Simulation summary

lone bismuth adatom on suspended monolayer 1H-MoS₂ with one oxygen dopant replacing an S atom of the upper face, at the energy maximum along the penetration reaction coordinate by r2SCAN+rVV10 → nearest-neighbor Bi–Mo distance 2.58 Å, deformation energy, E_def, of the 2D sheet 8.42 eV